Computed values

We ran PBEsol on GaSbAl2N2As2 (space group P3m1) ((1,1) superlattice) and found that its formation energy is -0.07 eV per atom.
When La4BiSbO4 (space group P4/nmm) (2 + 2 superlattice) is calculated with PBEsol, the formation energy is -2.76 eV per atom.
We ran PET-OMat-S (machine-learned potential) on TiWV2O8 (space group P2) (1 + 1 superlattice) and found that its elastic Debye temperature is 559.1 K.
We ran PBE+D3(BJ) on an ultrathin sheet of BiSbSTe2 (bilayer, one layer rotated by 180°, Te directly above Sb) and found that its binding energy of the two layers is 0.407 J/m².
When CdZnSSe (space group P3m1) is calculated with PBEsol, the hole mass (harmonic mean over directions) is 0.268 m_e.
When an ultrathin sheet of InTe (bilayer, one layer rotated by 180°, Te at the hollow site) is calculated with LDA (VWN), the calculated smallest direct gap is 0.902 eV.
When AgPtCuAl (space group P4/mmm) ((2,2) superlattice) is calculated with LDA (remark: doubtful: the k-mesh, or the interpolation on it, may be too coarse), the density of states within about 0.4 eV of the Fermi level is 0.275 states/eV per atom.
We ran rSCAN on SnGeSi4 (space group I-4m2) ((1,1) superlattice) and found that its longitudinal speed of sound in a polycrystal is 6.481 km/s, its transverse speed of sound in a polycrystal is 3.892 km/s and its elastic Debye temperature is 452.3 K.
We ran PBEsol on Ba2AsPBr2 (space group P1) ((1,1) superlattice) (remark: doubtful: the gap is so narrow that the bands may be crossed or inverted) and found that its calculated band gap is 0.02 eV.
We ran WC on MnNi3Al4 (space group P4/mmm) and found that its calculated band gap is 0.00 eV.
When a sheet of WO2 (two layers, parallel, O over a hollow) is calculated with PBE0@PBE, the electron affinity is 4.24 eV.
We ran MACE-MPA-0 (machine-learned potential) on Nb2TiMoN4 (space group P-3m1) ((1,1) superlattice) and found that its shear modulus (Hill average) is 163.8 GPa, its Young's modulus (Hill average) is 425.9 GPa, its elastic constant C11 is 565.8 GPa, its elastic constant C12 is 233.3 GPa, its elastic constant C13 is 227.8 GPa and its elastic constant C33 is 701.2 GPa.
We ran PBEsol on In3AlPNSb2 (space group Pmm2) (2 + 2 superlattice) and found that its volume is 25.0 Å³ per atom.
We ran r²SCAN+D3(BJ) on AlInGa2Sb4 (space group P-4m2) ((1,1) superlattice) (remark: doubtful: the gap is so narrow that the bands may be inverted) and found that its hole mass (harmonic mean over directions) is 0.046 m_e.
When Na2MgGeO4 (space group C2/m) is calculated with PBEsol, the density is 4.154 g/cm³, the mean distance to the nearest neighbour is 2.046 Å, the lattice constant a is 10.84 Å, the lattice constant b is 2.991 Å, the lattice constant c is 5.184 Å and the β of the conventional cell is 100.1 °.
When ZrMoN2 (space group P-6m2) is calculated with WC (remark: doubtful: it includes the strain energy of another functional's geometry), the formation energy is -1.09 eV per atom.
When InGaO3 II is calculated with GW (G0W0@PBE), the calculated band gap is 3.19 eV. When InGaO3 (β-Ga2O3 type, C2/m) is measured, the band gap is 3.3 eV (approximate).
We ran AM05 on CoNiTe4 (space group P-3m1) (2 + 2 superlattice) and found that its density of states within about 0.4 eV of the Fermi level is 0.633 states/eV per atom.
We ran LDA on Sn2Ge2SSeTe2 (space group Pm) (2 + 2 superlattice) and found that its volume is 25.7 Å³ per atom.
We ran rVV10 on In2Al2SSe3 (space group P3m1) (remark: doubtful) and found that its electron effective mass is 0.43 electron masses.
When HfNbVTiSi8 (space group Amm2) (2 + 2 superlattice) is calculated with PBEsol, the formation energy is -0.53 eV per atom.
When Fe2CoPt (space group Pmmm) is calculated with SevenNet-l3i5 (machine-learned potential), the formation energy is -0.19 eV per atom.
When HgPbO3 (space group R-3c) is calculated with PBEsol, the formation energy is -0.67 eV per atom.
When RbNaH2O2 (space group Pm) is calculated with RPBE (remark: doubtful), the hole mass (harmonic mean over directions) is 2.302 m_e.